Crystal, Symmetry, System, Functional, Result
Zr3Si3N8, P-6, -, BLYP, mean electron mass 0.49 m_e
ZrPtS2Se2, P-3m1, "[1-100], [11-20] shear strain component = +6.75%", PBE+D3(BJ), density of states within about 0.4 eV of the Fermi level 0.161 states/eV per atom; energy relative to the unstrained cell 16.40 meV/atom; shear stress 3.696 GPa
AgNi2Al, P3m1, -, DFT-r2SCAN, density of states within about 0.2 eV of the Fermi level 0.623 states/eV per atom; mean Fermi velocity 3.331 10⁵ m/s; spin polarisation near the Fermi level -41.63 %; largest spin moment on one atom 0.879 μB
ordered MgS0.25Se0.5Te0.25, Pmm2, -, PET-OMAD-S+D3(BJ) (machine-learned potential), bulk modulus 48 GPa